First-principles data

Sn2InAu2 (P2_1/m) | r²SCAN | colour parameter L*: 91 | CIELAB a* (+ red, − green): -1 | b*: 1 | C*_ab: 2
Pt5HfAs (P4/mmm) | r²SCAN | colour parameter L*: 79 | CIELAB a* (+ red, − green): 1 | b*: -5 | C*_ab: 6
RhSb (Pnma) | r²SCAN | colour parameter L*: 76 | CIELAB a* (+ red, − green): 0.00 | b*: 6 | C*_ab: 7
VCo5Ga2 (I4/mmm) | r²SCAN | colour parameter L*: 80 | CIELAB a* (+ red, − green): 0.00 | b*: -5 | C*_ab: 5